## Li/Si co-substituted wurtzite AlN with cation-site fractions of 2.08% Li and 4.17% Si, stress-free, Al₄₅Si₂LiN₄₈ SQS supercell, one configuration, monodomain
r2SCAN+rVV10 results
remark: not checked against measurements
piezoelectric constant e33: 1.52 C/m²
piezoelectric constant e31: -0.59 C/m²
piezoelectric constant e15: -0.32 C/m²
piezoelectric constant e31,f of a clamped film: -1.02 C/m²

## Cu (Fm-3m), adsorbed O* on the (111) facet, unreconstructed (332) vicinal face with 11.7 Å terraces, close-packed B ledges (triangular microfacets) decorated with one oxygen atom per 7.6 Å, each in an fcc hollow and attached to 2 edge-row and 1 terrace Cu
GGA-PBEsol results
remark: converged only to about 0.04 eV
change in the work function from the clean surface's: 0.38 eV

## gaseous Sr(allyl)2⁻, doublet, anion of: bis(allyl)strontium
ωB97X-D3(BJ) results
zero-point energy: 3.682 eV

## N_O defect in a-In-Ga-O (In/Ga = 3/1), O position with first-shell Ga at 1.81, 1.99 Å and In at 2.10 Å in the undefected host, E_F at the CB minimum, (1/2)N₂ and (1/2)O₂ as energy references
HISS results
remark: a learned potential made the glass; not checked against measurements, and a related check on crystals missed; a single hole may be bound too weakly; one site in one model
formation energy (charge 0): 4.85 eV

## wurtzite BeO, N incorporated on the O sublattice, -1 charge state, 1 × 10²⁰ defects per cm³, at 300 K within the relaxation time approximation, excluding scattering by free carriers
r2SCAN + T-matrix and Boltzmann transport results
remark: this method missed its lab check on dopants that give free carriers; the defect's scattering is probably a little low; the change in the bonds probably reaches beyond the atoms calculated
phonon frequency (below which 50% of the heat is carried): 10 THz
phonon mean free path (below which 50% of the heat is carried): 77 nm

## YAl₃N₄ (Cm), Ta incorporated on the Y sublattice, atomically ordered alloy
HSE06 hybrid DFT results
distance from the Ta atom to its nearest neighbour, N (charge +2): 1.91 Å
displacement of the Ta atom from the lattice site (charge +2): 0.03 Å
distance from the Ta atom to its nearest neighbour, N (charge +1): 1.94 Å
displacement of the Ta atom from the lattice site (charge +1): 0.17 Å
distance from the Ta atom to its nearest neighbour, N (charge 0): 1.94 Å
displacement of the Ta atom from the lattice site (charge 0): 0.28 Å

## SrHfO₃ with the perovskite structure, +2% biaxial strain in the (110) film plane, Pnma symmetry, axes of the pseudocubic cell with a ≤ b
GGA-PBEsol results
remark: not checked against measurements
lattice constant a: 4.077 Å
lattice constant b: 4.077 Å
lattice constant c: 4.153 Å
volume per formula unit: 68.99 Å³
mean bond angle at the anions that join octahedra: 157.0 degrees
largest deviation of a cell angle from 90°: 2.1 degrees

## disordered RuO2 layer on Ru(0001), with 3.8 OH per nm² (a model of ruthenium's native oxide) versus amorphous SiO2 with 4.1 OH per nm², initial uptake of RuO4 with no inhibitor, under 10 Pa of precursor
transition-state theory on rev-vdW-DF2//r2SCAN+rVV10 (no better than guessing on published processes) results
remark: this method missed its lab check on sticking probabilities; first steps on ideal surfaces, not a film's selectivity; one patch of a glass that a learned potential made; the limits are for a further step that takes 1 s or no time; the slab has a lower form; this approach missed its lab check on selectivity; uptake on oxidised Ru may be too high
lower limit of log10 of the uptake rate on oxidised Ru over that on SiO2 (150 °C): 12.2
lower limit of log10 of the uptake rate on oxidised Ru over that on SiO2 (250 °C): 10.5
lower limit of log10 of the uptake rate on oxidised Ru over that on SiO2 (350 °C): 6.9
upper limit of log10 of the uptake rate on oxidised Ru over that on SiO2 (150 °C): 24.7
upper limit of log10 of the uptake rate on oxidised Ru over that on SiO2 (250 °C): 22.9
upper limit of log10 of the uptake rate on oxidised Ru over that on SiO2 (350 °C): 21.9

## rearranged form of amorphous InGaZnO4 with OH, after adsorbing 5.2 HCl per nm², removal of one surface atom as GaCl3(g), 1.16 nm² cell
RPBE//r2SCAN+rVV10 results
remark: not checked against measurements; a rebuilt layer, which a real surface needn't reach; an upper bound; one patch of a glass that a learned potential made
removal energy (at the easiest site found, with any ligands taken from the surface): 2.25 eV

## rutile-structured TiO₂, fully strained epitaxial (101) film on WO₂, P1 phase, ideal rutile axes
GGA-PBEsol results
remark: not checked against measurements; undoped rutile TiO2 comes out much too soft
mean polar displacement of Ti along a: 0.001 Å
mean polar displacement of Ti along b: 0.001 Å
mean polar displacement of Ti along c: 0.003 Å
ionic polarization from formal charges: 0.7 μC/cm²

## gaseous Mo(MeCp)(CO), name: carbonyl(methylcyclopentadienyl)molybdenum
ωB97M-V without VV10//ωB97X-D3(BJ) results
remark: a ground state's spin is unsure
dipole moment: 3.54 D

## ZrO₂, tetragonal, S.G. P42/nmc, cation sites 12.5% In and 12.5% Nb, σ = 0, single SQS configuration, Zr₂₄In₄Nb₄O₆₄
GGA-PBEsol results
remark: not checked against measurements
mean optical permittivity: 5.63

## Pca2_1 HfO₂ (101) slab in vacuum (8 cation layers), polar c axis, coverage of 1 NH₃ per 36 Å² on each face
one-shot HSE06 on r2SCAN+rVV10 orbitals and geometries results
remark: not checked against measurements; includes the effect of the field from its faces' net charge; it may have no barrier to the lower form; only metastable
excess energy per surface area (mean of both faces, relative to the crystal and free NH3 at 0 K): 1.193 J/m²
energy relative to the bulk monoclinic (P21/c) phase and free NH3 at 0 K: 410.7 meV per cation
energy change from the bare film (per NH3 taken up, negative if favorable): -1.677 eV

## gas-phase dissociation CF3CH2OCF2CHF2⁻ (in loosely held pieces) → CF3CH2OCF2 + CHF2⁻, parent molecule: 1,1,2,2-tetrafluoroethyl 2,2,2-trifluoroethyl ether
ωB97M-V//ωB97X-D3(BJ) results
remark: not checked against measurements
dissociation energy at 0 K: 4.13 eV

## As-substituted 2H-MoS₂ (P63/mmc, 6.25% of the S sublattice, 2.3×10²¹ dopants/cm³), layered bulk, ordered array of neutral dopants, undoped r2SCAN+rVV10 cell
r2SCAN+rVV10 results
remark: not checked against measurements
mean linear lattice strain if the cell were freed: -0.105 %
lattice strain along c if the cell were freed: -1.353 %
lattice strain perpendicular to c if the cell were freed: 0.519 %
linear lattice strain per dopant density: -0.46 Å³
calculated change in the band gap from the dopants' lattice strain alone: -0.082 eV

## the reaction SiClCH3* → CH3* + SiCl* on Ni/Si-terminated NiSi(111)
r2SCAN+rVV10//rev-vdW-DF2 results
remark: not checked against measurements
reaction energy (each species adsorbed separately): -0.96 eV